- rhombohedral Zn₂AuY₄Mg in R3̄m: vdW-DF2 N(E) within ~0.4 eV of EF 0.888 states/eV per atom
- Ag9In2Bi in P4/mmm, neutral C interstitial, 24-atom cell: MVS N(E) within ~0.4 eV of EF 0.265 states/eV per atom
- Ta2Pb2Se3S in Cm: GGA-PBEsol N(E) within ~0.4 eV of EF 0.371 states/eV per atom, E_mix (ref. TaPbSe₂ and TaPbS₂, both P63/mmc) 2.314 meV atom⁻¹
- A15 SnMo₃, Mn dopant on a Sn site (MnSn), 1 in 8: mBEEF N(E) within ~0.4 eV of EF 0.555 states/eV per atom, spin polarization near the Fermi level -1.30 %, net spin magnetization integrated over the cell 3.492 μ_B, largest atomic spin magnetic moment 3.552 μ_B